InSbS (Cm) | SevenNet-l3i5+D3(BJ) (machine-learned potential) | enthalpy of formation: -0.34 eV atom⁻¹